Task: estimate the MS1 result for ordered ScAl$_{0.5}$In$_{0.5}$S$_3$ [Cm].
Answer: electron effective mass 0.55 m0

Q: What does TASK give for CdSiP2 [I-42d] (+1.5% biaxial strain in the (001) plane, other dimensions held)?
A: The electron effective mass is 0.36 m0.

Q: What does r2SCAN+D3(BJ) give for H$_2$TeAsF$_5$ [P2$_1$]?
A: The electron effective mass is 1.02 m0.

Task: estimate the GLLB-SC result for ordered Cd$_{0.5}$Hg$_{0.25}$Zn$_{0.25}$S [Cm].
Answer: electron effective mass 0.14 m0

Task: estimate the r²SCAN result for Sn$_5$CdSe$_6$ [C2/m] (remark: doubtful: the gap is so narrow that the bands may be inverted).
Answer: electron effective mass 0.21 m0

Q: What does r²SCAN give for KBa$_2$BiO$_5$ [Immm] (-0.5% (010) biaxial strain)?
A: The electron effective mass is 0.76 m0.

Task: estimate the r²SCAN result for ScGaBr$_6$ [Fm-3m] (lattice parameters set to YGaBr$_6$ values).
Answer: electron effective mass 0.23 m0

Task: estimate the r2SCAN+rVV10 result for C$_4$H$_{10}$Br$_2$CuN$_{10}$ [P-1] (8 GPa) (remark: doubtful).
Answer: electron effective mass 4.78 m0